Calculated properties

- Fe<sub>3</sub>CrV<sub>2</sub>P<sub>6</sub>O<sub>24</sub> (P1, no. 1): r²SCAN+U net spin moment 0.1 μB/atom
- Au<sub>3</sub>Sc<sub>2</sub>La (P4/mmm, no. 123): DFT-r2SCAN net spin moment 0.0 μB/atom
- InFeTa<sub>6</sub> (Pm-3, no. 200): DFT-r2SCAN net spin moment 0.0 μB/atom
- CrAlSc<sub>2</sub>S<sub>6</sub> (R3, no. 146): DFT-r2SCAN net spin moment 0.3 μB/atom
- Pt<sub>8</sub>NiLa<sub>2</sub>Ca (R-3m, no. 166): DFT-r2SCAN net spin moment 0.1 μB/atom
- NpNaRbCl<sub>6</sub> (P-31c, no. 163): r²SCAN+U net spin moment 0.3 μB/atom
- BiNbMg<sub>14</sub> (P-6m2, no. 187): DFT-r2SCAN net spin moment 0.0 μB/atom
- SrAg2MnCl6 (R-3): r²SCAN+U+rVV10 net spin moment 0.5 μB/atom